When CaLaPtAu (F-43m) is calculated with DFT (r2SCAN), the avg. Bader vol. (Ca) is 13.5 Å^3, the avg. Bader vol. (La) is 21.3 Å^3, the avg. Bader vol. (Pt) is 31.3 Å^3 and the avg. Bader vol. (Au) is 29.5 Å^3. We ran DFT (r2SCAN) on PtZnSn (Pnma, no. 62) and found that its Fermi-level DOS including spin-orbit effects is 0.37 per eV per atom.